According to PBEsol, Sb_2 adsorbed on C54-phase TiSi2(001), clean surface (putative global minimum, including any reaction with the surface) (remark: the same calculation in r2SCAN+rVV10 missed its lab check; it reacts with the surface, and a lower structure may well be missing; the thin slab distorts; the surface is metastable, as it has a lower form) has a binding energy per atom against isolated adatoms (positive if bound) of -0.41 eV and a binding energy per atom against free atoms (positive if bound) of 3.95 eV.
According to r²SCAN, a Zn atom (bonded to 4 O at 1.98 to 2.04 Å) in a-In-Zn-O (cation ratio In:Zn = 1:3) (defect-free quenched configuration #6) (remark: such values missed their lab check; a learned potential made the glass) has a quadrupole coupling C_Q of ⁶⁷Zn of 17.5 MHz and a field-gradient asymmetry η of 0.49.
At the DD-r2SCAN level, the Va_O–Mg_Hf pair in HfZrO4 (hafnium zirconium oxide) in Pc (on the O sublattice with 2 Hf and 1 Zr neighbours, average bond length 2.11 Å, total magnetization 1 μB for q = +1 and 0 μB for q = 0) (remark: one charge is never the lowest (negative U); such values missed their lab check) shows a vertical emission energy if radiative (electron capture at charge +1) of 3.72 eV.
At the PBEsol level, Y-doped tetragonal (P42/nmc) ZrO2 with Y on 12.5% of cation sites and compensating vacancies on 3.12% of O sites (on a (001) polar-phase template at -2% epitaxial strain, in its own energetically favored orientation, one Zr28Y4O62 quasirandom configuration) (remark: not checked against measurements) shows a shortest edge of the pseudocubic cell of 4.988 Å, a middle edge of the pseudocubic cell of 5.162 Å and a longest edge of the pseudocubic cell of 5.163 Å.
According to r²SCAN, a Ga atom (bonded to 5 O; 2.49 Å from the defect) at interstitial H (charge +1; as a hydroxyl; nearest metals Ga at 2.5 Å, In at 2.6 Å, In at 2.8 Å, In at 3.1 Å and In at 3.3 Å) in amorphous In-Ga-Zn-O (In:Ga:Zn = 3:2:1) (remark: such values missed their lab check; a learned potential made the glass) has a quadrupole coupling C_Q of ⁷¹Ga of -13.7 MHz and a field-gradient asymmetry η of 0.21.
According to harmonic transition-state theory on r2SCAN+rVV10//rev-vdW-DF2, the reaction Ru(tmm)(CO)3* → Ru(tmm)(CO)2* + CO* on Al-terminated RuAl(100) precovered with 14.9 Al per nm² (1.61 nm² cell, tmm: trimethylenemethane) (remark: the same calculation in rev-vdW-DF2 missed its lab check on clean surfaces' barriers; the surface itself rearranges; an adsorbed state may be short-lived; the saddle has no imaginary mode on a rigid slab; the layer is metastable; may be too fast, as any rise to the separated fragments isn't counted) has a log10 of the forward rate constant in s⁻¹ (200 °C) of 12.1, a log10 of the forward rate constant in s⁻¹ (300 °C) of 12.2 and a log10 of the forward rate constant in s⁻¹ (400 °C) of 12.3.
At the r²SCAN level, calcium-doped wurtzite ZnO (8.33% of cation sites) (0% biaxially strained (0001) film, disorder represented by a single Zn44Ca4O48 SQS, concerted polarization flip through the flat-layered hexagonal structure) (remark: the same calculation in r2SCAN+rVV10 missed its lab check; real films switch at far lower fields) shows an intrinsic coercive field from the path's steepest slope (forward) of 26.1 MV/cm and an intrinsic coercive field from the path's steepest slope (backward) of 26.1 MV/cm.
At the r2SCAN+rVV10 level, a surface Pd atom (bonded to 9 Pd, and to Si of the adsorbate; level with the adsorbate-free surface's top heavy atom) beside reacted SiH4 (split into SiH (on Pd) and 3 × H (on Pd)) on Pd(111) (clean surface) (adsorption density 0.95 nm⁻²) (remark: other products may be lower) shows a shortest bond length Pd-Pd of 2.67 Å, a longest bond length Pd-Pd of 2.90 Å and a bond length Pd-Si (to the adsorbate) of 2.22 Å.
According to optB86b-vdW on r2SCAN geometries, sodium diffusing by the vacancy mechanism in Ru-Al compound Ru2Al3 in I4/mmm (Ru-site species + V_Ru pair, chemical-potential range cut off by elemental precipitation or spontaneous vacancies, stability against other compounds not imposed) (remark: the same calculation in r2SCAN missed its lab check; an upper bound; diffusion in real samples may be far faster) has an activation energy of diffusion with equilibrium vacancies (Ru-rich) of 4.90 eV and an activation energy of diffusion with equilibrium vacancies (Al-rich) of 3.23 eV.
According to r2SCAN ΔSCF on r2SCAN+rVV10 geometries, an O atom (bonded to H and C, and to Hf of the surface; donating an H bond to O) of intact adsorbed MeOH on clean surface of HfO2 in the amorphous phase (adsorption density 0.84 nm⁻²) (remark: its lab check passed, but had no case like this; one small patch, and a learned potential made the glass; at best metastable, as a reacted form is lower) has a core-level O 1s binding energy (from the vacuum level of the adsorbate-free surface, calibrated to one measured line) of 538.88 eV, a core-level O 1s binding-energy shift (relative to the substrate's own line) of 3.27 eV, an initial-state part of the O 1s shift (relative to the substrate's own line) of 1.91 eV and a final-state (screening) part of the O 1s shift (relative to the substrate's own line) of 1.36 eV.
According to DD-r2SCAN + one-dimensional multiphonon theory with HSE06 coupling, the Tc_Ti defect in rutile TiO2 in P4_2/mnm (N↑ − N↓ equivalent to 3 μB at q = 0 and 2 μB at q = -1) (remark: depends on the cell's size; from an extrapolated curve; such values missed their lab check badly, and real capture can be far faster) has a direct multiphonon capture cross-section at 300 K (electron capture at charge 0) of 5.3e-15 cm².
According to PBEsol on HSE06 geometries, Li on Ga's site in zinc-blende GaP in F-43m (charge -1, spin 1/2, about C3v symmetry, nucleus: P with 3 Ga at 2.31 to 2.33 Å and 1 Li at 2.33 Å, 3.94 Å from the atom with the most spin, mean of 3 alike) has a net spin on the atom (in its Voronoi cell) of 0.034 electrons.